First-principles data

When the Ti4NbGe3 (101) surface (I4/mcm) (11.3 Å thin film) is calculated with HSE12s, the calculated band gap is 0.0 eV.

When NbMoCuAl3 (P63mc) is calculated with DFT-LDA, the calculated band gap is 0.0 eV.

We ran PBEsol+DMFT on RhPtPd2Ga2 (Pmc21) and found that its calculated band gap is 0.0 eV.

We ran HSE on LaTa2Ru3 (P4/mmm) and found that its calculated band gap is 0.0 eV.

Measurements on bulk CeO2 (Fm-3m) find a band gap of 3.15 eV. We ran HSE on the (111) surface of ceria (CeO2) (Fm-3m) (12.5 Å film) and found that its calculated band gap is 3.6 eV.

When Ga2TeSe4 (C2/m) is calculated with DD-RSH-CAM, the calculated band gap is 1.9 eV.

We ran AM05 on the CaCu2Al2 (100) surface (P4/nmm) (8.3 Å thin film) and found that its calculated band gap is 0.0 eV.

When the OsSbTe (010) surface (P21/c) (9.8 Å thin film) is calculated with HSE03, the calculated band gap is 0.0 eV.

When CrPd2Au (P4/mmm) is calculated with optB88-vdW, the calculated band gap is 0.0 eV.

We ran r²SCAN on the Ti5Nb2 (001) surface (C2/c) (10.7 Å thin film) and found that its calculated band gap is 0.0 eV.

When the (100) surface of CoAl3 (P42/mnm) (9.3 Å film) is calculated with r²SCAN, the calculated band gap is 0.0 eV.

We ran HISS on HfTiCu (I4mm) and found that its calculated band gap is 0.0 eV.

We ran HSE on the AgIn2Sn2 (100) surface (I4mm) (13.0 Å thin film) and found that its calculated band gap is 0.0 eV.

When the Au3Ag2CuIn2 (010) surface (Cm) (7.5 Å thin film) is calculated with HSE, the calculated band gap is 0.0 eV.

When a nanosheet of Sb3Se4 (R-3m) (2-layer slab) is calculated with HSE06+D3(BJ), the calculated band gap is 0.0 eV.

When the (010) surface of Cs2Cu2SSe (Amm2) (10.7 Å film) is calculated with GGA-PBEsol, the calculated band gap is 1.0 eV.

When Sn2Ge3Si (Cm) is calculated with r2SCAN+rVV10, the calculated band gap is 0.2 eV.

We ran HSE on YScAg4 (P4/mmm) and found that its calculated band gap is 0.0 eV.

We ran DFT-LDA on Y2FeAl4Ga2 (I4/mmm) and found that its calculated band gap is 0.0 eV.

Measurements on bulk TiAl (phase not stated) find a band gap of 0 eV (metallic, no gap). When the (010) surface of TiAl (Pmma) (17.4 Å film) is calculated with HSE, the calculated band gap is 0.0 eV.

When the (110) surface of Cs2ThH2S4 (P-1) (13.1 Å film) is calculated with r²SCAN, the calculated band gap is 3.0 eV.

We ran HSE on the Cd2OSe (100) surface (Cmc21) (7.5 Å thin film) and found that its calculated band gap is 2.2 eV.

When Fr3K2AgSb2 (R-3m) is calculated with GGA-PBEsol, the calculated band gap is 0.7 eV.

When InGaS2 (P21/m) is calculated with HSE, the calculated band gap is 1.6 eV.

We ran r²SCAN on the MnAgAl2 (110) surface (P4/mmm) (3.9 Å thin film) and found that its calculated band gap is 0.0 eV.

We ran HSE06+D3(BJ) on a nanosheet of Hf5Se6Te4 (Cm) (1 ML) and found that its calculated band gap is 0.5 eV.

When Au3Ag2 (P4/m) is calculated with r²SCAN, the calculated band gap is 0.0 eV.

When the Cd2Hg3S2Te3 (11-20) surface (R3m) (8.8 Å thin film) is calculated with HSE, the calculated band gap is 1.7 eV.

When HfZrSiGeO8 (I-4m2) is calculated with optB88-vdW, the calculated band gap is 4.5 eV.

When the Ti4CrAlN2 (11-20) surface (P-6m2) (4.4 Å thin film) is calculated with GGA-PBEsol, the calculated band gap is 0.0 eV.

When the CdSnZnO3 (010) surface (P21/m) (4.4 Å thin film) is calculated with HISS, the calculated band gap is 3.1 eV.

We ran TM on IrRhZnSn (F-43m) and found that its calculated band gap is 0.0 eV.